Calculated properties

Q: What does r2SCAN on HSE06 geometries give for interstitial Hf in diamond cubic Si (space group Fd-3m) (charge 0, spin 1, about C3v symmetry, nucleus: Hf with 10 Si at 2.47 to 2.82 Å, part of the defect and with the most spin) (remark: the ground state is unsure; sensitive to the k-mesh)?
A: The ∫(ρ↑ − ρ↓) dV over the atom's Voronoi cell is 0.457 electrons.

Q: What does PBEsol on HSE06 geometries give for the O interstitial next to the F interstitial in 4H-carborundum (4H polytype, charge 0, spin 1/2, about Cs symmetry, nucleus: F with 2 Si at 1.80 to 2.06 Å, part of the defect, 2.09 Å from the atom with the most spin) (remark: this charge is never the stable one)?
A: The ∫(ρ↑ − ρ↓) dV over the atom's Voronoi cell is 0.041 electrons.

Task: estimate the r2SCAN on HSE06 geometries result for N substituting for O next to F substituting for O in baddeleyite-type hafnium dioxide (charge +1, spin 1/2, on the O site with 3 Hf at a mean 2.08 Å and the O site with 3 Hf at a mean 2.08 Å, about C1 symmetry, nucleus: Hf with 5 O at 2.06 to 2.19 Å, 1 N at 2.10 Å and 1 F at 2.17 Å, 2.1 Å from the atom with the most spin) (remark: this charge is never the stable one).
Answer: ∫(ρ↑ − ρ↓) dV over the atom's Voronoi cell 0.009 electrons